Crystal, Space group, System, Functional, Remark, Result
diffusion of the Ta vacancy along the (11-22) twin boundary in WC-type TaN, -, -, DFT-r2SCAN, not checked against measurements; the defect probably lies lower away from the boundary, segregation energy from the same defect in bulk TaN (negative if bound) -1.37 eV
diamond cubic Si, Fd-3m, "Br on Si's site, charge +2, 1 unpaired electron, no free-carrier scattering, 1e20 defects/cm³", r2SCAN + T-matrix and Boltzmann transport, "this method missed its lab check on dopants that give free carriers; leaves out scattering by the defect's spin or reorientation; rough, as an atom is too loosely held to be harmonic", lattice thermal conductivity at 300 K (with only the defect's mass change) 97.9 W/(m K); lattice thermal conductivity at 300 K (with only the defect's force-constant change) 65.2 W/(m K)